Computed values

trigonal Sc₄InGa₃N₈ in P3m1, neutral nitrogen vacancy defect (site 8 of 8), 48-atom simulation cell / DFT-LDA (remark: doubtful) / M_tot per cell: 0.125 μ_B / maximum site-projected spin moment: 0.028 μ_B
rhombohedral NaLi₂MoF₆ in R-3, chlorine dopant on a fluorine site, 1/24 substitution / r2SCAN+D3(BJ) / M_tot per cell: 12 μ_B / maximum site-projected spin moment: 1.976 μ_B
monoclinic CdBiS₂Cl in C2/m, tellurium dopant on a chlorine site, 1/6 substitution / r2SCAN+D3(BJ)-ATM / M_tot per cell: 1 μ_B / maximum site-projected spin moment: 0.553 μ_B
tetragonal Ba₃Fe₂O₅Te in P4/mmm, phosphorus dopant on an oxygen site (site 2 of 2), 1/15 substitution / r2SCAN meta-GGA (remark: not the ground state) / M_tot per cell: 28.55 μ_B / maximum site-projected spin moment: 3.890 μ_B
monoclinic NbOBrI₂ in C2, tin dopant on a niobium site, Sn doping level: 16.7% / DD-r2SCANH (remark: doubtful) / M_tot per cell: 0.000 μ_B / maximum site-projected spin moment: 0.114 μ_B
Ca2MnI6, Co substituting for Mn in a sheet, 1 in 4 / GGA-PBEsol / M_tot per cell: 18 μ_B / maximum site-projected spin moment: 4.505 μ_B
hexagonal lithium sodium carbonate in P-62m, chlorine dopant on an oxygen site (5-fold site), 1/18 substitution / PBEsol+D3 / M_tot per cell: 1 μ_B / maximum site-projected spin moment: 0.541 μ_B
orthorhombic PNF₂ in Cmc2₁, germanium dopant on a phosphorus site, 1/8 substitution / optB88-vdW / M_tot per cell: 0.998 μ_B / maximum site-projected spin moment: 0.647 μ_B
monoclinic calcium pyroniobate in C2/m, sodium dopant on a calcium site, 1/6 substitution / GGA-PBEsol / M_tot per cell: 0.998 μ_B / maximum site-projected spin moment: 0.107 μ_B
CaSi2O5 in P-1, B substituting for Si (site 2 of 5), 1 in 8 / r2SCAN+D3(BJ)-ATM / M_tot per cell: 1 μ_B / maximum site-projected spin moment: 0.638 μ_B
tetragonal cesium sodium iron chloride in I4/mmm, selenium dopant on a chlorine site, 1/18 substitution / r2SCAN meta-GGA / M_tot per cell: 14 μ_B / maximum site-projected spin moment: 4.069 μ_B
scheelite-type strontium molybdate in I4₁/a, rubidium dopant on a strontium site, 1/4 substitution / r2SCAN meta-GGA / M_tot per cell: 0.999 μ_B / maximum site-projected spin moment: 0.154 μ_B